DFT results

| Crystal | Symmetry | System | lab value | Theory | Surface formation energy [J/m²] |
|---|---|---|---|---|---|
| chalcopyrite CuAlS2(101) | - | - | - | r²SCAN | 0.63 |
| δ-Sb2Te(01-12) | - | - | - | r²SCAN+rVV10 | 0.46 |
| La2AlGe2 | Immm | (130) surface | - | r²SCAN+rVV10 | 1.05 |
| orthorhombic Y2SiS(010) | Cmcm, #63 | - | - | r²SCAN | 0.61 |
| alpha-Al2O3(0001) | R-3c, #167 | - | Al2O3 (R-3c): mean surface energy = 1 J/m² (from equilibrium with liquid nickel, sessile drop) | r²SCAN | 1.88 |
| Co2MnAl | Fm-3m | (210) surface | - | r²SCAN | 2.41 |
| monoclinic Nb2As4O15(10-2) | P21, #4 | - | - | r²SCAN | 0.66 |
| monoclinic Ga7Al24CrN32(010) | Cm, #8 | - | - | r²SCAN | 2.42 |
| monoclinic Zr2Ti3Si4(100) | P21/c, #14 | - | - | r²SCAN | 2.03 |
| orthorhombic Mg2GaPN4(120) | Pmn21, #31 | - | - | r²SCAN | 1.61 |
| Cu2HgSiTe3Se | Cm | (110) surface | - | r²SCAN | 0.35 |
| tetragonal Mg2SnSiP4(102) | I-4, #82 | - | - | r²SCAN+rVV10 | 0.98 |
| monoclinic Sr3In2(AsO4)4(111) | P21/c, #14 | - | - | r²SCAN | 0.79 |
| Zn16Si16CSb31 | C2 | (001) surface | - | r²SCAN | 0.67 |
| cubic OsGe32Si31(211) | P-43m, #215 | - | - | r²SCAN | 1.31 |
| tetragonal Tc5Si3(100) | I4/mcm, #140 | - | - | r²SCAN | 2.32 |